Relaxed structures from a DFT study of interstitial C near the interface of SiO2 on 4H-SiC(1-100)

They can include metastable forms and reference structures, such as a clean host or a free molecule. Learned potentials proposed many of the starting structures, and made any amorphous part.

A periodic cell (C81H4O69Si112, charge -1, net moment 1 μB), relaxed in r2SCAN:
266
Lattice="12.3112 0 0 0 10.0772 0 -0.1149 0.7693 25.09" pbc="T T T"
Si 4.499 5.294 0.145
C 4.537 7.211 0.065
Si 7.604 5.179 0.176
C 7.727 7.09 0.151
C 1.448 7.197 0.212
H 2.998 10.056 0.164
Si 1.447 5.304 0.304
Si 10.72 5.157 0.358
C 10.713 7.049 0.362
Si 6.093 7.791 0.942
C 6.045 4.593 1.02
Si 6.067 2.716 1.11
Si 3.001 2.796 1.122
C 9.129 4.564 1.132
Si 3.017 7.777 1.098
C 6.13 9.677 1.112
Si 9.162 2.722 1.219
Si 12.267 2.662 1.167
C 12.275 4.548 1.176
C 3.008 4.692 1.167
Si 9.179 7.773 1.174
Si 12.246 7.77 1.185
C 3.011 9.646 1.183
C 12.204 9.65 1.191
C 9.167 9.67 1.157
Si 1.472 0.205 2.043
Si 4.567 0.218 2.005
Si 7.633 0.229 2.044
C 1.504 2.099 2.034
C 4.529 2.119 1.993
C 7.604 2.109 2.032
Si 10.692 0.192 2.1
C 10.715 2.091 2.078
C 6.034 7.129 2.677
Si 6.09 5.236 2.855
Si 9.143 5.236 2.948
Si 3.023 5.266 2.938
C 9.147 7.133 2.935
C 12.246 7.109 2.943
C 3.005 7.152 2.885
Si 12.257 5.21 2.958
Si 7.512 7.803 3.593
Si 4.558 7.758 3.745
Si 1.494 2.717 3.824
Si 4.556 2.732 3.794
Si 7.629 2.699 3.81
Si 10.715 2.707 3.849
C 1.496 4.607 3.842
C 4.567 4.625 3.792
C 7.615 4.574 3.783
C 10.706 4.6 3.829
Si 1.481 7.752 3.821
C 1.479 9.643 3.822
C 4.572 9.65 3.789
C 7.635 9.678 3.784
Si 10.703 7.724 3.871
C 10.716 9.614 3.858
Si 9.175 0.148 4.729
Si 3.031 0.196 4.7
Si 6.1 0.206 4.695
Si 12.261 0.184 4.733
C 3.031 2.095 4.702
C 6.09 2.091 4.682
C 9.18 2.054 4.724
C 12.266 2.085 4.721
C 7.099 7.36 5.242
C 4.478 7.14 5.549
Si 7.796 5.072 5.616
Si 1.515 5.231 5.625
Si 4.611 5.249 5.575
Si 10.739 5.215 5.623
C 1.513 7.123 5.605
C 10.863 7.108 5.649
C 8.222 6.741 5.791
C 6.147 4.579 6.448
Si 9.248 2.631 6.525
Si -0.03 2.703 6.503
Si 3.041 2.726 6.479
Si 6.122 2.702 6.46
C -0.019 4.588 6.517
C 3.068 4.607 6.494
Si 0.027 7.741 6.526
Si 3.016 7.754 6.48
Si 5.941 7.861 6.464
C -0.018 9.625 6.513
C 3.034 9.648 6.487
C 9.212 9.589 6.52
C 6.077 9.716 6.499
C 9.306 4.456 6.559
Si 9.401 7.697 6.639
C 4.576 2.108 7.343
Si 4.562 0.232 7.373
C 10.784 2.035 7.431
C 1.506 2.087 7.375
C 7.668 2.057 7.362
Si 7.663 10.243 7.378
Si 10.766 10.236 7.419
Si 1.508 10.275 7.389
Si 6.164 5.242 8.197
C 6.168 7.141 8.206
Si -0.021 5.221 8.301
Si 3.08 5.23 8.281
Si 9.251 5.203 8.284
C 0.006 7.116 8.325
C 3.08 7.126 8.275
C 9.316 7.102 8.399
Si 1.508 2.703 9.144
Si 4.61 2.726 9.088
Si 7.681 2.707 9.12
C 7.677 4.599 9.104
Si 4.647 7.74 9.138
Si 7.715 7.74 9.143
C 4.606 9.626 9.133
Si 10.778 2.702 9.206
C 1.522 4.59 9.169
C 4.643 4.612 9.166
Si 1.547 7.745 9.178
C 1.522 9.634 9.175
C 7.697 9.625 9.156
C 10.785 9.626 9.211
C 10.77 4.591 9.251
Si 10.8 7.739 9.272
C 3.075 2.054 9.931
C 6.126 2.073 9.966
C 9.213 2.075 10.035
Si 3.08 10.233 10.025
Si 6.146 10.265 9.999
C 0.013 2.096 10.138
Si 0.002 10.272 10.106
Si 9.235 10.267 10.057
Si 7.675 5.234 10.848
Si 1.517 5.236 10.934
C 4.692 7.119 10.931
C 7.705 7.132 10.946
Si 4.679 5.225 10.977
C 1.554 7.128 10.961
Si 10.757 5.251 11.05
C 10.766 7.143 11.073
Si 3.063 2.703 11.625
Si 6.092 2.677 11.716
Si 9.231 2.685 11.803
C 3.07 4.589 11.76
C 9.148 4.562 11.791
Si 3.145 7.697 11.791
Si 6.2 7.801 11.832
C 3.098 9.569 11.815
C 6.161 9.676 11.772
Si 0.014 2.755 11.949
C 6.233 4.55 11.866
Si 0.017 7.764 11.861
Si 9.203 7.81 11.895
C 0.009 9.628 11.909
C 9.242 9.689 11.854
C -0.005 4.649 11.961
C 4.544 2.088 12.603
C 7.626 2.115 12.643
C 1.642 2.052 12.669
C 10.757 2.087 12.733
Si 1.594 10.228 12.703
Si 4.618 10.275 12.664
Si 7.67 10.327 12.683
Si 10.782 10.291 12.801
O 8.719 4.94 13.165
O 3.326 6.921 13.248
O 0.016 7.114 13.37
Si 7.173 4.447 13.527
Si 3.033 5.329 13.465
O 6.394 7.494 13.469
O 8.987 7.559 13.531
Si 0.135 5.507 13.64
H 10.679 2.477 13.758
O 7.326 2.834 13.898
O 2.156 2.516 13.973
Si 3.801 2.767 14.136
H 4.653 9.822 14.071
O 1.612 5.231 14.227
O 1.731 9.733 14.242
O 7.622 9.719 14.203
O 4.046 4.393 14.343
Si 7.664 8.089 14.343
O 10.832 9.823 14.378
O 11.412 5.099 14.814
O 6.67 5.119 14.877
O 4.231 2.066 15.505
O 2.801 7.748 15.737
Si 1.765 9.004 15.675
O 7.651 7.805 15.939
Si 11.192 9.407 15.902
O 0.244 8.522 15.985
Si 11.341 4.688 16.372
Si 6.116 5.161 16.388
O 11.023 3.101 16.452
O 5.08 6.41 16.458
O 9.96 8.666 16.612
O 11.509 0.615 16.814
Si 3.99 7.527 16.828
O 2.286 10.098 16.768
Si 4.209 2.833 16.928
O 5.492 3.788 16.978
O 2.958 3.848 17.091
O 0.453 4.93 17.149
O 10.127 5.459 17.091
O 4.63 9.024 17.105
Si 8.507 8.348 17.242
O 7.42 5.275 17.291
Si 11.693 2.038 17.472
O 0.933 2.42 17.72
Si 3.594 10.147 17.735
Si 1.537 3.922 17.838
O 7.771 9.64 17.949
O 4.18 1.571 17.953
Si 8.805 5.538 18.024
O 3.235 7.1 18.204
O 8.682 7.147 18.356
O 11.017 2.161 18.927
O 8.909 4.365 19.158
O 3.19 9.586 19.204
O 1.818 4.33 19.373
Si 8.017 10.208 19.484
Si 3.336 8.001 19.551
O 9.594 9.804 19.595
O 7.884 1.79 19.767
O 4.832 7.75 20.098
Si 8.556 3.247 20.316
O 11.705 8.163 20.289
Si 11.272 2.16 20.529
O 2.094 7.586 20.472
O 7.013 9.317 20.453
Si 10.682 9.371 20.709
Si 1.195 4.342 20.865
O 0.187 3.087 21.005
O 0.373 5.739 21.035
Si 0.603 7.346 21.046
Si 6.104 8.068 21.045
O 11.546 10.715 21.018
O 9.893 2.775 21.107
O 6.931 6.681 21.232
O 7.771 4.18 21.422
O 2.416 4.143 21.938
O 9.691 8.961 21.906
Si 7.8 5.649 22.153
O 9.246 6.42 22.318
O 0.575 7.916 22.542
O 5.44 8.364 22.478
Si 9.378 7.888 23.042
O 2.873 9.012 23.051
Si 2.711 4.51 23.489
Si 1.357 8.811 23.623
Si 4.41 8.957 23.554
O 4.065 5.413 23.729
O 7.312 5.469 23.696
O 0.721 10.323 23.671
O 4.93 10.517 23.685
O 7.616 0.926 23.837
O 7.988 8.239 23.846
O 10.463 0.888 23.87
O 1.425 5.43 23.891
H 10.671 5.509 24.037
O 10.641 8.134 24.031
Si 6.129 1.144 24.52
Si 11.945 1.052 24.567
Si 9.041 1.229 24.588
O 2.82 3.264 24.563
O 5.916 2.752 24.713
O 12.186 2.67 24.77
O 9.064 2.851 24.802

A periodic cell (C81H4O69Si112, charge -1, net moment 1 μB), relaxed in r2SCAN:
266
Lattice="12.3112 0 0 0 10.0772 0 -0.1149 0.7693 25.09" pbc="T T T"
Si 7.63 5.145 0.144
Si 4.528 5.259 0.137
C 7.766 7.057 0.113
C 4.572 7.175 0.072
C 1.493 7.175 0.218
H 3.035 10.025 0.169
Si 10.758 5.119 0.311
Si 1.48 5.281 0.306
C 10.765 7.015 0.277
Si 6.137 7.752 0.935
C 6.074 4.551 0.996
Si 6.098 2.669 1.103
Si 3.029 2.773 1.122
C 9.162 4.518 1.076
Si 9.246 7.741 1.079
Si 3.061 7.751 1.113
C 6.158 9.63 1.115
C 9.202 9.632 1.14
Si 12.293 2.642 1.161
Si 9.185 2.676 1.196
C 12.301 4.529 1.169
C 3.039 4.669 1.171
Si 12.276 7.745 1.164
C 3.044 9.621 1.191
C 12.234 9.627 1.187
Si 1.5 0.186 2.041
Si 4.6 0.189 2.012
C 7.634 2.017 2.01
C 1.529 2.081 2.032
C 4.557 2.091 1.995
Si 7.664 0.142 2.055
Si 10.717 0.172 2.089
C 10.739 2.071 2.067
C 6.11 7.091 2.676
Si 6.121 5.19 2.831
C 9.262 7.09 2.789
Si 3.055 5.247 2.943
Si 9.177 5.19 2.88
Si 12.278 5.198 2.948
C 3.065 7.135 2.912
C 12.284 7.099 2.936
Si 7.657 7.67 3.555
C 7.645 4.447 3.663
Si 7.652 2.624 3.769
Si 1.515 2.708 3.821
Si 4.585 2.708 3.797
Si 10.731 2.699 3.837
C 1.515 4.599 3.84
C 4.599 4.604 3.798
C 10.72 4.592 3.814
Si 1.518 7.747 3.817
Si 4.645 7.737 3.763
Si 10.716 7.72 3.821
C 1.502 9.637 3.823
C 4.601 9.628 3.796
C 7.668 9.567 3.832
C 10.735 9.609 3.849
Si 9.205 0.149 4.745
Si 3.055 0.186 4.701
Si 6.124 0.158 4.715
Si 12.278 0.186 4.727
C 3.051 2.086 4.705
C 6.119 2.055 4.69
C 9.195 2.053 4.719
C 12.279 2.087 4.717
C 7.639 6.718 5.005
Si 7.663 5.054 5.441
Si 1.51 5.242 5.618
Si 10.695 5.247 5.598
Si 4.641 5.252 5.581
C 1.516 7.136 5.611
C 10.724 7.141 5.632
C 4.633 7.154 5.594
C 7.689 7.442 6.2
Si 3.044 2.737 6.478
Si 6.121 2.697 6.473
Si 9.215 2.702 6.508
Si 12.279 2.738 6.492
C 3.066 4.627 6.493
C 6.136 4.57 6.476
C 9.197 4.579 6.498
C 12.263 4.626 6.498
Si -0.028 7.758 6.511
Si 3.064 7.759 6.49
C -0.023 9.648 6.512
C 3.044 9.65 6.492
C 6.088 9.72 6.53
C 9.262 9.712 6.558
Si 9.328 7.846 6.696
Si 6.038 7.86 6.658
Si 4.56 0.237 7.388
Si 10.784 0.242 7.431
C 1.499 2.106 7.371
C 4.57 2.113 7.355
C 7.666 2.095 7.378
C 10.772 2.123 7.425
Si 1.509 10.285 7.385
Si 7.674 10.289 7.398
Si 6.131 5.244 8.239
Si 3.061 5.244 8.289
Si 9.21 5.249 8.274
Si 12.263 5.246 8.292
C -0.03 7.141 8.314
C 3.061 7.14 8.293
C 6.093 7.133 8.38
C 9.275 7.138 8.422
Si 1.49 2.723 9.143
Si 4.59 2.736 9.101
Si 7.667 2.735 9.136
C 7.659 4.624 9.123
Si 10.76 2.745 9.209
C 1.495 4.612 9.165
C 4.61 4.618 9.19
C 10.735 4.629 9.237
Si 1.518 7.766 9.173
Si 4.589 7.753 9.223
Si 7.679 7.76 9.208
C 4.584 9.642 9.159
C 7.682 9.648 9.174
C 1.504 9.655 9.178
C 10.774 9.665 9.216
Si 10.773 7.771 9.275
C 3.05 2.072 9.941
C 6.111 2.093 9.979
C 9.2 2.102 10.043
Si 3.056 10.254 10.04
Si 6.127 10.284 10.018
C -0.006 2.124 10.138
Si -0.013 10.299 10.115
Si 9.222 10.294 10.071
Si 1.488 5.258 10.934
Si 7.651 5.258 10.868
Si 4.647 5.242 11.005
Si 10.727 5.281 11.045
C 4.644 7.135 11.003
C 1.521 7.15 10.96
C 7.682 7.153 10.996
C 10.739 7.173 11.078
Si 3.036 2.722 11.634
Si 6.072 2.696 11.729
Si 9.213 2.707 11.813
C 3.034 4.607 11.774
C 9.127 4.583 11.799
Si 3.097 7.717 11.829
C 3.069 9.591 11.832
C 6.139 9.694 11.793
C 6.21 4.568 11.884
Si -0.009 7.786 11.866
Si 6.168 7.819 11.872
Si 9.182 7.834 11.921
C -0.012 9.651 11.918
C 9.223 9.713 11.869
Si -0.009 2.779 11.952
C -0.036 4.672 11.954
C 4.52 2.109 12.611
C 1.616 2.074 12.678
C 7.607 2.135 12.654
C 10.738 2.11 12.741
Si 1.568 10.252 12.718
Si 4.592 10.297 12.678
Si 7.65 10.347 12.701
Si 10.764 10.315 12.812
O 8.703 4.961 13.176
O 3.242 6.94 13.286
O -0.011 7.128 13.373
Si 7.159 4.464 13.542
Si 2.985 5.341 13.483
O 6.37 7.516 13.506
Si 0.096 5.52 13.64
O 8.975 7.584 13.557
H 10.665 2.502 13.765
O 7.313 2.852 13.91
O 2.134 2.533 13.983
Si 3.778 2.787 14.144
H 4.626 9.846 14.086
O 1.564 5.221 14.24
O 7.608 9.74 14.222
O 1.71 9.758 14.257
O 4.016 4.415 14.351
Si 7.648 8.109 14.367
O 10.82 9.845 14.387
O 11.372 5.106 14.809
O 6.665 5.13 14.897
O 4.218 2.083 15.508
O 2.786 7.768 15.748
Si 1.75 9.021 15.686
Si 11.178 9.413 15.908
O 7.635 7.811 15.958
O 0.231 8.531 15.99
O 11.003 3.1 16.447
Si 11.315 4.69 16.367
Si 6.101 5.179 16.404
O 5.07 6.431 16.451
O 9.951 8.658 16.607
O 11.485 0.616 16.831
Si 3.984 7.548 16.827
O 2.268 10.112 16.784
Si 4.189 2.851 16.932
O 5.47 3.807 16.989
O 2.936 3.865 17.079
O 0.425 4.935 17.148
O 10.097 5.458 17.08
O 4.62 9.048 17.102
O 7.391 5.292 17.325
Si 8.504 8.346 17.252
Si 11.679 2.045 17.471
O 0.921 2.425 17.703
Si 3.582 10.164 17.743
Si 1.517 3.929 17.829
O 4.158 1.591 17.959
Si 8.792 5.539 18.034
O 7.768 9.639 17.953
O 3.244 7.112 18.206
O 8.686 7.15 18.37
O 11.018 2.18 18.932
O 8.915 4.357 19.155
O 3.192 9.595 19.212
O 1.807 4.322 19.367
Si 8.034 10.2 19.485
Si 3.354 8.009 19.553
O 9.617 9.805 19.57
O 7.895 1.78 19.759
O 4.856 7.768 20.087
Si 8.561 3.234 20.309
O 11.742 8.165 20.282
Si 11.275 2.161 20.533
O 2.125 7.572 20.477
O 7.041 9.31 20.463
Si 10.703 9.365 20.687
Si 1.201 4.335 20.866
O 0.188 3.085 21.016
O 0.388 5.736 21.037
Si 0.632 7.34 21.045
Si 6.13 8.057 21.04
O 11.555 10.713 21.011
O 9.893 2.767 21.113
O 6.95 6.664 21.201
O 7.756 4.155 21.404
O 2.427 4.126 21.932
O 9.698 8.931 21.861
Si 7.807 5.626 22.124
O 9.266 6.375 22.278
O 0.62 7.903 22.541
O 5.473 8.324 22.482
Si 9.416 7.845 22.993
O 2.913 8.986 23.053
Si 2.73 4.487 23.484
Si 1.399 8.79 23.627
Si 4.447 8.92 23.561
O 4.084 5.39 23.719
O 7.32 5.446 23.665
O 0.761 10.302 23.674
O 4.964 10.479 23.689
O 7.644 0.883 23.832
O 8.032 8.202 23.806
O 10.496 0.844 23.865
O 1.449 5.408 23.892
O 10.711 8.073 23.943
H 10.74 5.449 23.997
Si 6.162 1.103 24.523
Si 11.977 1.028 24.562
Si 9.07 1.192 24.575
O 2.843 3.244 24.561
O 5.938 2.71 24.706
O -0.101 2.647 24.765
O 9.097 2.813 24.777

A periodic cell (C81H4O69Si112), relaxed in r2SCAN:
266
Lattice="12.3112 0 0 0 10.0772 0 -0.1149 0.7693 25.09" pbc="T T T"
Si 4.496 5.283 0.133
C 7.726 7.079 0.141
C 4.535 7.2 0.061
Si 7.603 5.168 0.156
C 1.447 7.188 0.212
H 2.996 10.047 0.161
Si 10.728 5.144 0.339
Si 1.449 5.296 0.299
C 10.714 7.036 0.353
Si 6.09 7.779 0.925
C 6.047 4.578 1.01
Si 6.066 2.701 1.103
Si 2.999 2.789 1.115
C 9.132 4.548 1.112
Si 3.015 7.77 1.091
C 6.127 9.663 1.11
Si 9.164 2.705 1.209
Si 12.268 2.654 1.162
C 12.276 4.54 1.173
C 3.01 4.685 1.167
Si 9.18 7.762 1.157
Si 12.246 7.762 1.179
C 3.01 9.639 1.181
C 12.202 9.642 1.19
C 9.164 9.658 1.155
Si 1.47 0.199 2.038
Si 4.564 0.212 1.998
Si 7.629 0.208 2.038
C 1.504 2.093 2.032
C 4.529 2.113 1.991
C 7.605 2.09 2.032
Si 10.69 0.184 2.094
C 10.714 2.082 2.075
C 6.025 7.111 2.666
Si 6.079 5.217 2.828
Si 9.155 5.218 2.909
Si 3.022 5.261 2.932
C 3.006 7.148 2.888
C 9.145 7.117 2.921
C 12.241 7.104 2.944
Si 12.259 5.203 2.951
Si 7.501 7.77 3.545
C 7.621 4.566 3.749
Si 4.558 7.76 3.735
Si 1.494 2.712 3.819
Si 4.553 2.727 3.788
Si 7.629 2.684 3.8
Si 10.716 2.696 3.843
C 1.496 4.603 3.84
C 4.57 4.621 3.789
C 10.704 4.593 3.825
Si 1.479 7.752 3.817
C 1.476 9.641 3.821
C 4.57 9.649 3.787
C 7.625 9.648 3.797
Si 10.696 7.723 3.858
C 10.71 9.609 3.858
Si 3.028 0.196 4.697
Si 6.091 0.214 4.695
Si 12.258 0.181 4.73
C 9.176 2.049 4.727
C 3.032 2.094 4.701
C 6.091 2.096 4.681
C 12.264 2.082 4.72
Si 9.172 10.215 4.735
C 7.168 7.446 5.27
C 4.544 7.147 5.549
Si 7.812 5.037 5.554
Si 1.52 5.231 5.619
Si 4.622 5.247 5.572
Si 10.752 5.205 5.62
C 1.517 7.125 5.605
C 10.814 7.105 5.646
C 8.219 6.758 5.748
C 6.178 4.598 6.438
Si 9.243 2.637 6.528
Si -0.027 2.701 6.501
Si 3.042 2.733 6.476
Si 6.129 2.709 6.462
C -0.015 4.59 6.515
C 3.078 4.617 6.491
Si 0.012 7.742 6.528
Si 3.037 7.758 6.483
Si 5.967 7.929 6.503
C -0.025 9.626 6.511
C 9.201 9.59 6.533
C 3.038 9.652 6.485
C 6.072 9.761 6.509
C 9.295 4.477 6.555
Si 9.389 7.711 6.7
C 4.578 2.13 7.344
Si 4.553 0.256 7.385
C 10.78 2.046 7.43
C 1.508 2.09 7.373
C 7.67 2.072 7.37
Si 10.766 10.244 7.428
Si 1.507 10.275 7.39
Si 7.662 10.265 7.397
Si 6.168 5.251 8.203
C 6.181 7.158 8.212
Si -0.018 5.224 8.304
Si 3.083 5.237 8.283
Si 9.255 5.201 8.306
C 0 7.121 8.323
C 3.087 7.133 8.273
C 9.305 7.1 8.426
Si 1.51 2.708 9.146
Si 4.611 2.738 9.096
Si 7.68 2.716 9.135
C 7.678 4.608 9.111
Si 4.648 7.753 9.148
C 4.606 9.639 9.136
Si 10.78 2.705 9.214
C 1.525 4.597 9.166
C 4.647 4.625 9.164
Si 1.548 7.752 9.178
Si 7.712 7.756 9.177
C 1.522 9.64 9.174
C 7.696 9.638 9.167
C 10.783 9.633 9.216
C 10.772 4.594 9.252
Si 10.801 7.746 9.287
C 3.076 2.063 9.932
C 6.126 2.084 9.972
C 9.214 2.084 10.041
Si 3.078 10.242 10.033
Si 6.143 10.277 10.013
C 0.015 2.102 10.138
Si 0.004 10.278 10.114
Si 9.235 10.277 10.071
Si 1.519 5.243 10.937
Si 7.674 5.243 10.862
C 4.694 7.129 10.933
Si 4.681 5.235 10.984
C 1.554 7.135 10.957
C 7.703 7.14 10.962
Si 10.759 5.257 11.06
C 10.765 7.15 11.078
Si 3.064 2.711 11.631
Si 6.091 2.685 11.728
Si 9.233 2.692 11.815
C 3.071 4.597 11.758
C 9.149 4.569 11.797
Si 3.144 7.706 11.794
Si 6.197 7.811 11.848
C 3.097 9.577 11.817
C 6.159 9.684 11.78
C 6.232 4.559 11.872
Si 0.02 7.772 11.866
Si 9.203 7.819 11.91
C 0.009 9.635 11.911
C 9.242 9.697 11.862
Si 0.015 2.762 11.956
C -0.003 4.656 11.961
C 4.543 2.095 12.607
C 7.626 2.123 12.649
C 1.642 2.059 12.671
C 10.76 2.094 12.738
Si 1.594 10.235 12.712
Si 4.615 10.284 12.673
Si 7.669 10.334 12.695
Si 10.784 10.298 12.811
O 8.719 4.949 13.168
O 3.327 6.928 13.245
O 0.017 7.118 13.37
Si 7.174 4.456 13.54
Si 3.034 5.337 13.469
O 6.39 7.501 13.478
O 8.984 7.565 13.539
Si 0.135 5.512 13.647
H 10.685 2.483 13.764
O 7.325 2.842 13.902
O 2.155 2.527 13.973
Si 3.8 2.774 14.144
H 4.648 9.827 14.078
O 1.614 5.237 14.226
O 1.732 9.735 14.245
O 7.62 9.723 14.211
O 4.05 4.4 14.34
Si 7.661 8.093 14.357
O 10.832 9.823 14.38
O 11.409 5.098 14.81
O 6.67 5.128 14.886
O 4.233 2.069 15.507
O 2.802 7.75 15.735
Si 1.765 9.005 15.681
O 7.648 7.803 15.947
Si 11.192 9.404 15.908
O 0.243 8.519 15.981
O 11.021 3.099 16.447
Si 11.338 4.686 16.372
Si 6.114 5.165 16.4
O 5.076 6.412 16.462
O 9.957 8.663 16.609
O 11.509 0.613 16.814
Si 3.987 7.529 16.832
O 2.283 10.1 16.772
Si 4.208 2.834 16.934
O 5.491 3.789 16.981
O 2.956 3.848 17.084
O 0.451 4.931 17.143
O 10.122 5.458 17.085
O 4.627 9.026 17.11
Si 8.508 8.346 17.249
O 7.417 5.279 17.302
Si 11.691 2.038 17.47
O 0.931 2.421 17.716
Si 3.591 10.149 17.741
Si 1.536 3.922 17.832
O 7.768 9.638 17.949
O 4.176 1.572 17.957
Si 8.807 5.537 18.027
O 3.228 7.101 18.204
O 8.687 7.147 18.363
O 11.014 2.159 18.925
O 8.915 4.363 19.159
O 3.185 9.586 19.209
O 1.817 4.329 19.367
Si 8.015 10.207 19.482
Si 3.331 8 19.552
O 9.592 9.8 19.592
O 7.883 1.787 19.764
O 4.829 7.749 20.099
Si 8.559 3.241 20.311
O 11.704 8.157 20.288
Si 11.27 2.155 20.526
O 2.094 7.582 20.479
O 7.013 9.316 20.454
Si 10.682 9.368 20.702
Si 1.192 4.335 20.857
O 0.187 3.08 21.003
O 0.371 5.731 21.036
Si 0.601 7.338 21.041
Si 6.105 8.064 21.036
O 11.545 10.71 21.018
O 9.892 2.768 21.108
O 6.935 6.679 21.225
O 7.768 4.171 21.418
O 2.414 4.133 21.932
O 9.692 8.955 21.902
Si 7.797 5.64 22.139
O 9.245 6.408 22.323
O 0.568 7.903 22.544
O 5.447 8.353 22.478
Si 9.379 7.879 23.031
O 2.871 8.998 23.049
Si 2.709 4.497 23.478
Si 4.409 8.945 23.542
Si 1.354 8.8 23.614
O 4.064 5.4 23.725
O 7.303 5.459 23.685
O 0.724 10.314 23.673
O 4.924 10.505 23.687
O 7.613 0.91 23.834
O 7.991 8.234 23.843
O 10.462 0.874 23.87
O 1.427 5.419 23.891
H 10.686 5.494 24.02
O 10.641 8.126 24.027
Si 6.127 1.13 24.511
Si 11.945 1.043 24.56
Si 9.038 1.214 24.578
O 2.82 3.256 24.561
O 5.917 2.739 24.71
O 12.184 2.661 24.769
O 9.06 2.835 24.797
